Simulation summary

hexagonal NbSbS2 (P63/mmc) | vdW-DF-cx | atomic volume 20.5 Å^3/atom
LiScF4 (I41/a) | DD-r2SCANH | calculated bandgap energy 12.18 eV
LiRuSn4 (I4/mcm) | r²SCAN | net magnetic moment μ 0.00 μB per atom
monoclinic HfZrSe3S3 (Pm) | HSE06 | calculated smallest direct gap 1.33 eV